DFT results

Within HSE06 hybrid DFT, ZrNiAs (P63/mmc) (remark: without LO-TO splitting) is found to have a top zone-centre optical mode of 335 cm^-1.